DFT results

When CaIn2SbP (P63mc, #186) (fixed CaIn2AsP cell) is calculated with PW91 (remark: doubtful: the gap is so narrow that the bands may be crossed or inverted), the theoretical direct band gap is 0.217 eV.
When Mn2NiO3 (P-3m1, #164) is calculated with HSEsol, the theoretical bandgap is 2.84 eV.
When LiRuIn2 (Fm-3m) is calculated with DFT-PBE, the density of states within about 0.2 eV of the Fermi energy is 0.508 states/eV per atom and the average electron speed at the Fermi level is 6.328 10⁵ m/s.
We ran SevenNet-0 (machine-learned potential) on Nb3VO8 (Cmmm) (-3% uniaxial strain along [010], other dimensions held) (remark: not the ground state) and found that its E_strained − E_unstrained is 11.59 meV/atom and its σ_uniaxial (tensile > 0) is -10.83 GPa.